DFT-r2SCAN gives CoFe4Ga2 (R-3m, No. 166) an average energy of a set of vacancies of 0.70 eV.
DFT-r2SCAN gives SbZr2 (I4/mmm, No. 139) an average energy of a set of vacancies of 1.64 eV.
DFT-r2SCAN gives GaInSc6 (Fm-3m, No. 225) an average energy of a set of vacancies of 1.67 eV.
DFT-r2SCAN gives Ga4Y5 (Pnma, No. 62) an average energy of a set of vacancies of 1.60 eV.
DFT-r2SCAN predicts that Cu6Ga6Mg (Immm, No. 71) has an average energy of a set of vacancies of 0.40 eV.
DFT-r2SCAN predicts that Ge2ThY (Cmcm, No. 63) has an average energy of a set of vacancies of 2.43 eV.
DFT-r2SCAN predicts that AlPtSc (P-62m, No. 189) has an average energy of a set of vacancies of 1.67 eV.
DFT-r2SCAN gives Ge2LuTh (Cmcm, No. 63) an average energy of a set of vacancies of 2.32 eV.
DFT-r2SCAN gives L10 FeNi (P4/mmm, No. 123) an average energy of a set of vacancies of 1.89 eV.
DFT-r2SCAN predicts that Ti3W2NiCu3 (I4mm) has an average energy of a set of vacancies of 1.80 eV.
DFT-r2SCAN gives CoTc2TiV2 (Cmmm, No. 65) an average energy of a set of vacancies of 2.76 eV.
DFT-r2SCAN predicts that Ni2ZrSi (P63/mmc) has an average energy of a set of vacancies of 1.92 eV.
DFT-r2SCAN gives Al4Co (Cmmm, No. 65) an average energy of a set of vacancies of 1.31 eV.
DFT-r2SCAN predicts that LaAl2 (I41/amd) has an average energy of a set of vacancies of 2.22 eV.
r2SCAN+rVV10 predicts that Sb3Sc3ZnZr2 (P63/mcm, No. 193) has an average energy of a set of vacancies of 1.53 eV.
DFT-PBEsol gives Co16GaGe15Nb16 (P-42m, No. 111) an average energy of a set of vacancies of 2.83 eV.